Q: What does PET-OMAD-S (machine-learned potential) give for Zr5MoSi4 (P4/m, tetragonal)?
A: The average volume per atom is 17 Å³ per atom.

Q: What does r2SCAN give for NiAlGe (F-43m, cubic) (uniaxially strained by +2.4% along [110], zero transverse strain)?
A: The mean nearest-neighbour distance is 2.430 Å, the minimum first-shell coordination distance d_min of Ni is 2.429 Å and the d_max from Ni to its first coordination shell is 2.451 Å.

Task: estimate the LAK result for PbCdSn2Se4 (Pmmm, orthorhombic) (+3.38% [100]/[010] shear strain).
Answer: total energy per atom referenced to zero strain 1.744 meV/atom and τ_shear 0.553 GPa

Q: What does MACE-MPA-0 (machine-learned potential) give for Sc4S (R-3m)?
A: The formation enthalpy is -0.7 eV/atom.

Q: What does r2SCAN give for Co7Ga (Fm-3m, cubic)?
A: The lattice parameter a is 7.100 Å, the calculated density is 8.952 g/cm³ and the mean nearest-neighbour distance is 2.510 Å.

Q: What does PET-OMat-S (machine-learned potential) give for ZnSm2Y (P4mm, tetragonal) (fixed MgSm2Y cell)?
A: The lowest optical phonon frequency at Γ (imaginary shown as negative) is 68.50 cm^-1.

Task: estimate the r2SCAN result for antiperovskite Mg3NAs (Pm-3m).
Answer: formation enthalpy -0.9 eV/atom

Q: What does r2SCAN give for Ra4BiP3H4 (R3m) (remark: without LO-TO splitting)?
A: The top zone-centre optical mode is 2212 cm^-1.

Q: What does r2SCAN give for HfHgS2 (P3m1, trigonal)?
A: The electron effective mass is 0.48 mₑ.

Q: What does PBEsol+D3 give for LiSb3O4Br2 (Amm2, orthorhombic)?
A: The computed band-gap energy is 1.5 eV.

Task: estimate the r2SCAN result for Zn3In2Se6 (R3, rhombohedral).
Answer: bulk modulus 43 GPa

Q: What does HSE06 give for Si3Ge5 (P-43m, cubic) (remark: doubtful: it includes the strain energy of another functional's geometry)?
A: The mixing energy relative to Ge and Si in the Fd-3m structure is 15.72 meV/atom.

Q: What does r2SCAN give for SrB2C2 (I4/mcm, tetragonal)?
A: The bulk modulus is 135 GPa.

Task: estimate the HSE06 result for Na2InAsI6 (R3, rhombohedral).
Answer: lowest optical phonon frequency at Γ (imaginary shown as negative) 25.88 cm^-1

Task: estimate the HISS result for ZnSc2SnN4 (I-4, tetragonal) (remark: doubtful).
Answer: hole effective mass (harmonic mean over directions) 2.308 mₑ

Q: What does TM give for AgBiSBr2 (Cmcm, orthorhombic)?
A: The hole effective mass (harmonic mean over directions) is 0.789 mₑ.

Q: What does r2SCAN give for Mo2CuAl (I4/mmm) (on the lattice of V2CuAl)?
A: The mean nearest-neighbour distance is 2.508 Å and the mean bond length between the Mo site and its 12 nearest neighbours is 2.654 Å.

Q: What does PET-MAD-S 1.6 (machine-learned potential) give for Y2ZnAl (Amm2, orthorhombic)?
A: The formation enthalpy is -0.4 eV/atom.

Q: What does r2SCAN give for BaSbBiO6 (P312, trigonal)?
A: The εs is 10.

Q: What does r2SCAN+D3(BJ) give for V2TiS5Te (P3m1, trigonal)?
A: The lowest optical phonon frequency at Γ (imaginary shown as negative) is 22.39 cm^-1.

Q: What does AM05 give for AlB2-type TiB2 (P6/mmm, hexagonal)?
A: The formation enthalpy is -1.1 eV/atom.
Experiment gives TiB2 (P6/mmm) a formation enthalpy of -1.12 eV/atom (hexagonal).

Task: estimate the CAM-B3LYP result for PbSnSSe (R3m, rhombohedral) (at 1.5 GPa).
Answer: computed band-gap energy 2.9 eV

Task: estimate the vdW-DF3-opt2 result for GeBi2Se4 (R3m, rhombohedral) (remark: doubtful: the gap is so narrow that the bands may be inverted).
Answer: hole effective mass (harmonic mean over directions) 0.310 mₑ

Task: estimate the MACE-MPA-0 (machine-learned potential) result for Mn3AgN (P-4m2, tetragonal) (remark: doubtful).
Answer: formation enthalpy -0.1 eV/atom

Task: estimate the PBEsol result for Mg2Cd3Te5 (I-4m2) (+2.4% uniaxial strain along [100]) (remark: without LO-TO splitting).
Answer: top zone-centre optical mode 268 cm^-1

Task: estimate the optB86b-vdW result for Mg2Pb3S5 (R-3m, rhombohedral).
Answer: computed band-gap energy 0.3 eV

Task: estimate the GW (G₀W₀@PBEsol) result for InGa2AlAs4 (I-4, tetragonal).
Answer: computed Eg (direct) 1.331 eV

Q: What does SevenNet-0 (machine-learned potential) give for Ti2ZnGa (P4/mmm, tetragonal)?
A: The formation enthalpy is -0.4 eV/atom.

Task: estimate the HSE06 result for Li2Ba2ZrSe4S (Cm, monoclinic).
Answer: computed band-gap energy 1.5 eV

Q: What does r2SCAN give for V3Cr (P4/mmm, tetragonal) (remark: without LO-TO splitting)?
A: The top zone-centre optical mode is 302 cm^-1.

Task: estimate the SOGGA11 result for MoP2 (Cmc2_1, orthorhombic) (+2.25% [001]/[010] shear strain).
Answer: electronic density of states near the Fermi level (within about 0.2 eV) 0.172 states/eV per atom, total energy per atom referenced to zero strain 3.453 meV/atom and τ_shear 3.327 GPa

Q: What does r2SCAN give for TaNO (C2/m) (-1.6% biaxial strain in the (001) plane)?
A: The lowest optical phonon frequency at Γ (imaginary shown as negative) is 82.52 cm^-1, the ε∞ (isotropic average) is 6.664 and the mean long-wavelength refractive index is 2.582.